Computed values

Crystal & Functional & Remark & Hopping barrier along the easiest diffusion direction [eV] \\
\hline
single In adatom on uncoated TiC(100) & r2SCAN+rVV10 & this method missed its lab check on barriers & 0.182 \\
single copper adatom supported on monolayer PtS$_{2}$ in the 1T phase & PBEsol & the same calculation in r2SCAN+rVV10 missed its lab check on barriers & 0.228 \\